Simulation summary

Crystal, Symmetry, Theory, Remark, Formation energy [eV/atom]
monoclinic Fe₂Ti₅Zr₆HfSe₄, Cm, HSE06, doubtful: it includes the strain energy of another functional's geometry, -0.54